Al3 Cd1 Ru2 (P4/mmm); WC; density of states within about 0.2 eV of the Fermi level: 0.262 states/eV per atom